Simulation summary

1. V2Mn3Au (space group P63/mmc): MACE-MPA-0 (machine-learned potential) shear modulus (Hill average) 23.02 GPa, Young's modulus (Hill average) 65.97 GPa, elastic constant C11 208.4 GPa, elastic constant C12 168.6 GPa, elastic constant C13 119.9 GPa, elastic constant C33 236.2 GPa
2. Sc2MnRu3 (space group P-3m1): PET-OMat-S (machine-learned potential) shear modulus (Hill average) 70.12 GPa, Young's modulus (Hill average) 182.9 GPa, elastic constant C11 252.1 GPa, elastic constant C12 110.7 GPa, elastic constant C13 109.7 GPa, elastic constant C33 236.1 GPa
3. BaAuGa2 (space group Cmcm): PET-OMAD-S (machine-learned potential) shear modulus (Hill average) 19.02 GPa, Young's modulus (Hill average) 50.52 GPa, Poisson's ratio (Hill average) 0.328, longitudinal speed of sound in a polycrystal 3.000 km/s, transverse speed of sound in a polycrystal 1.518 km/s, elastic Debye temperature 176.1 K
4. BaInCuTe2Se (space group Cmc21): PET-OMat-S (machine-learned potential) shear modulus (Hill average) 11.46 GPa, Young's modulus (Hill average) 30.58 GPa, Poisson's ratio (Hill average) 0.335, longitudinal speed of sound in a polycrystal 2.760 km/s, transverse speed of sound in a polycrystal 1.376 km/s, elastic Debye temperature 148.4 K
5. rocksalt chromium monocarbide: DFT (LDA) (remark: doubtful) shear modulus (Hill average) 180.8 GPa, Young's modulus (Hill average) 468.9 GPa, elastic constant C11 749.0 GPa, elastic constant C12 202.8 GPa, elastic constant C44 136.3 GPa, Poisson's ratio (Hill average) 0.297
6. Ga2In4AsSb5 (space group Pmm2): DFT (r2SCAN) shear modulus (Hill average) 25.85 GPa, Young's modulus (Hill average) 65.53 GPa, Poisson's ratio (Hill average) 0.268, Vickers hardness (empirical estimate) 3.903 GPa, longitudinal speed of sound in a polycrystal 3.827 km/s, transverse speed of sound in a polycrystal 2.155 km/s
7. TiMoS2Te2 (space group P-6m2): r2SCAN+rVV10 shear modulus (Hill average) 22.41 GPa, Young's modulus (Hill average) 56.85 GPa, elastic constant C11 126.5 GPa, elastic constant C12 42.65 GPa, elastic constant C13 17.12 GPa, elastic constant C33 37.08 GPa
8. NaNbS2 (space group P-6m2): DFT (PBEsol) shear modulus (Hill average) 46.88 GPa, Young's modulus (Hill average) 118.2 GPa, elastic constant C11 171.2 GPa, elastic constant C12 50.78 GPa, elastic constant C13 37.05 GPa
9. InGaAs2 (space group Pmm2): DFT (r2SCAN) (remark: doubtful: the cell is unstable against strain in DFT) shear modulus (Hill average) 22.64 GPa, Young's modulus (Hill average) 61.04 GPa, Poisson's ratio (Hill average) 0.348, longitudinal speed of sound in a polycrystal 3.846 km/s, transverse speed of sound in a polycrystal 1.857 km/s, elastic Debye temperature 224.7 K
10. CdIn2SiO6 (space group R3), R3 order with 62% unlike pairs: SevenNet-0 (machine-learned potential) shear modulus (Hill average) 66.06 GPa, Young's modulus (Hill average) 173.8 GPa, highest zone-centre vibration of the computed cell 698.3 cm⁻¹, energy relative to the R-3 order -0.367 meV/atom, Poisson's ratio (Hill average) 0.316, longitudinal speed of sound in a polycrystal 6.083 km/s
11. CoNi2InSb (space group P3m1), fixed PdNi2InSb cell: PET-OMat-S (machine-learned potential) shear modulus (Hill average) 37.80 GPa, Young's modulus (Hill average) 97.98 GPa, elastic constant C11 138.5 GPa, elastic constant C12 81.50 GPa, elastic constant C13 36.24 GPa, elastic constant C33 140.7 GPa
12. Lu5Ru4In (space group P4/mmm), on the lattice of Sc5Ru4In: PET-OMat-S (machine-learned potential) shear modulus (Hill average) 64.65 GPa, Young's modulus (Hill average) 171.1 GPa, elastic constant C11 269.2 GPa, elastic constant C12 113.7 GPa, elastic constant C13 114.2 GPa, elastic constant C33 232.6 GPa
13. NiSi2 (space group Fm-3m): SevenNet-0 (machine-learned potential) shear modulus (Hill average) 22.49 GPa, Young's modulus (Hill average) 64.24 GPa, elastic constant C11 167.4 GPa, elastic constant C12 139.5 GPa, elastic constant C44 30.95 GPa, Poisson's ratio (Hill average) 0.428
14. Cu9NTe3 (space group Pm-3m): PET-MAD-S 1.6 (machine-learned potential) shear modulus (Hill average) 12.03 GPa, Young's modulus (Hill average) 34.54 GPa, elastic constant C11 100.2 GPa, elastic constant C12 83.88 GPa, elastic constant C44 15.60 GPa, Poisson's ratio (Hill average) 0.436
15. In6AsN5 (space group P31m): DFT (PBEsol) shear modulus (Hill average) 45.27 GPa, Young's modulus (Hill average) 120.1 GPa, elastic constant C11 178.6 GPa, elastic constant C12 88.08 GPa, elastic constant C13 75.37 GPa, elastic constant C33 199.8 GPa
16. Sr2RuPd3Ga4 (space group P-4m2): PET-OMat-S (machine-learned potential) shear modulus (Hill average) 26.56 GPa, Young's modulus (Hill average) 71.65 GPa, elastic constant C11 119.3 GPa, elastic constant C12 54.10 GPa, elastic constant C13 66.97 GPa, elastic constant C33 96.41 GPa
17. YAu4Cu2 (space group I4/mmm): PET-OMAD-S (machine-learned potential) shear modulus (Hill average) 23.77 GPa, Young's modulus (Hill average) 67.30 GPa, elastic constant C11 159.8 GPa, elastic constant C12 138.3 GPa, elastic constant C13 91.16 GPa, elastic constant C33 235.9 GPa
18. Fe2NiAlC (space group P4/mmm): DFT (r2SCAN) (remark: doubtful) shear modulus (Hill average) 81.01 GPa, Young's modulus (Hill average) 211.6 GPa, elastic constant C11 357.6 GPa, elastic constant C12 102.7 GPa, elastic constant C13 91.17 GPa, elastic constant C33 353.2 GPa
19. NiGeO3 (space group R-3): SevenNet-0 (machine-learned potential) shear modulus (Hill average) 67.91 GPa, Young's modulus (Hill average) 180.0 GPa, Poisson's ratio (Hill average) 0.325, longitudinal speed of sound in a polycrystal 6.625 km/s, transverse speed of sound in a polycrystal 3.372 km/s, elastic Debye temperature 522.7 K
20. CoAgNi5 (space group R3m): SevenNet-0 (machine-learned potential) shear modulus (Hill average) 55.79 GPa, Young's modulus (Hill average) 150.4 GPa, elastic constant C11 272.0 GPa, elastic constant C12 141.3 GPa, elastic constant C13 91.80 GPa, elastic constant C33 291.1 GPa
21. Sc5InN6 (space group P2/m): PET-MAD-S 1.6 (machine-learned potential) shear modulus (Hill average) 145.4 GPa, Young's modulus (Hill average) 348.3 GPa, Poisson's ratio (Hill average) 0.197, longitudinal speed of sound in a polycrystal 8.701 km/s, transverse speed of sound in a polycrystal 5.343 km/s, elastic Debye temperature 777.7 K
22. Cu3AgO4 (space group P2): MACE-MPA-0 (machine-learned potential) shear modulus (Hill average) 18.73 GPa, Young's modulus (Hill average) 53.34 GPa, highest zone-centre vibration of the computed cell 497.7 cm⁻¹, energy relative to the Fmmm order 18.29 meV/atom, Poisson's ratio (Hill average) 0.424, longitudinal speed of sound in a polycrystal 4.756 km/s
23. MnPd3Ni4 (space group I4/mmm): DFT (PBEsol) shear modulus (Hill average) 87.75 GPa, Young's modulus (Hill average) 229.3 GPa, elastic constant C11 272.6 GPa, elastic constant C12 158.4 GPa, elastic constant C13 163.8 GPa, elastic constant C33 264.0 GPa
24. CaMnAsH (space group P4/nmm): PET-OMat-S (machine-learned potential) shear modulus (Hill average) 35.36 GPa, Young's modulus (Hill average) 89.46 GPa, elastic constant C11 127.3 GPa, elastic constant C12 57.56 GPa, elastic constant C13 50.77 GPa, elastic constant C33 57.80 GPa
25. NaCdBr3 (space group R-3): MACE-MPA-0 (machine-learned potential) shear modulus (Hill average) 7.41 GPa, Young's modulus (Hill average) 19.81 GPa, elastic constant C11 33.26 GPa, elastic constant C12 17.27 GPa, elastic constant C13 13.14 GPa, elastic constant C33 29.43 GPa
26. Ba2CoNiN2 (space group Pmmm): PET-OMat-S (machine-learned potential) shear modulus (Hill average) 36.42 GPa, Young's modulus (Hill average) 96.40 GPa, highest zone-centre vibration of the computed cell 687.5 cm⁻¹, Poisson's ratio (Hill average) 0.324, longitudinal speed of sound in a polycrystal 4.773 km/s, transverse speed of sound in a polycrystal 2.438 km/s
27. EuAu (space group Cmcm): PET-OMat-S (machine-learned potential) shear modulus (Hill average) 19.58 GPa, Young's modulus (Hill average) 51.07 GPa, Poisson's ratio (Hill average) 0.304, longitudinal speed of sound in a polycrystal 2.589 km/s, transverse speed of sound in a polycrystal 1.373 km/s, elastic Debye temperature 150.6 K
28. Zr4Cr2IrRh (space group P4/mmm): SevenNet-l3i5 (machine-learned potential) shear modulus (Hill average) 17.47 GPa, Young's modulus (Hill average) 50.35 GPa, elastic constant C11 172.3 GPa, elastic constant C12 140.3 GPa, elastic constant C13 119.8 GPa, elastic constant C33 176.4 GPa
29. Sr3VN3 (space group Cmcm): SevenNet-0+D3(BJ) (machine-learned potential) shear modulus (Hill average) 23.39 GPa, Young's modulus (Hill average) 62.40 GPa, Poisson's ratio (Hill average) 0.334, longitudinal speed of sound in a polycrystal 4.509 km/s, transverse speed of sound in a polycrystal 2.251 km/s, elastic Debye temperature 285.4 K
30. La4AgSe7 (space group C2/m): SevenNet-0 (machine-learned potential) shear modulus (Hill average) 14.47 GPa, Young's modulus (Hill average) 39.65 GPa, Poisson's ratio (Hill average) 0.370, longitudinal speed of sound in a polycrystal 3.440 km/s, transverse speed of sound in a polycrystal 1.565 km/s, elastic Debye temperature 172.0 K
31. Hf3Zr2TiAu6 (space group Cmm2): PET-MAD-S 1.6 (machine-learned potential) shear modulus (Hill average) 56.84 GPa, Young's modulus (Hill average) 148.2 GPa, Poisson's ratio (Hill average) 0.304, longitudinal speed of sound in a polycrystal 3.788 km/s, transverse speed of sound in a polycrystal 2.010 km/s, elastic Debye temperature 249.9 K
32. α-MoB2 (space group P6/mmm): SevenNet-0 (machine-learned potential) shear modulus (Hill average) 41.75 GPa, Young's modulus (Hill average) 119.9 GPa, elastic constant C11 458.5 GPa, elastic constant C12 285.9 GPa, elastic constant C13 230.4 GPa, elastic constant C33 421.9 GPa; vs experiment: MoB2 (phase not stated): Young's modulus 569 GPa